{"compound": "W2Mo2S7Se", "space_group": "Cm, #8", "system": "+1% uniaxial strain parallel to [001]", "method": "PBE+D3(BJ)", "d_max from S to its first coordination shell [Å]": 2.421, "average strain perpendicular to the loading direction [%]": -0.171}
{"compound": "CaHf2O5", "space_group": "Cmcm", "method": "r²SCAN", "m_e* [m₀]": 0.80}
{"compound": "HfZrO4", "space_group": "Pmmn, #59", "system": "+2.4% (001) biaxial strain, out-of-plane dimension fixed", "method": "GGA-PBE", "strain energy E_s [meV/atom]": 21.42, "mean in-plane stress (negative in compression) [GPa]": 12.37}
{"compound": "Gd4Co3Ga16", "space_group": "P4/mmm", "method": "PBE+U", "ΔH_f [eV/atom]": -0.49}
{"compound": "CuGaSiO4", "space_group": "Cc, #9", "system": "(001)-plane biaxial strain: +1.5%", "method": "GGA-PBE", "d_max from Ga to its first coordination shell [Å]": 2.033, "ε_zz (z normal to the (001) plane) [%]": -0.922}
{"compound": "TiCu", "space_group": "P4/nmm", "system": "-4.5% biaxial strain in the (001) plane", "method": "PET-MAD-S 1.6 (machine-learned potential)", "remark": "without LO-TO splitting", "highest optical phonon frequency at Γ [cm^-1]": 304}
{"compound": "Au3Pd", "space_group": "Pmmn, #59", "method": "GGA-PBEsol", "volume per atom [Å³ per atom]": 16.3}
{"compound": "Sc3GaN4", "space_group": "R-3m, #166", "method": "PBE0", "theoretical electronic band gap [eV]": 2.24}